r2SCAN+rVV10 predicts that the etch step (*O)3Si(OH) + H2O(g) → (*O)2Si(OH)2 + *OH (H2O breaking the Si-O back bond) on amorphous SiO2 surface with OSiMe3 and OH coverages of 2.1 and 2.1 nm⁻², respectively (reaction site: Si, initial bonds to O: 1.60, 1.61, 1.62 and 1.65 Å, bond broken: 1.65 Å, cell area: 1.45 nm²) (remark: one patch of a glass that a learned potential made; one site of one small amorphous model) has a r(Si–O) (newly formed bond, product) of 1.62 angstrom and a r(O–H) (newly formed bond, product) of 0.98 angstrom.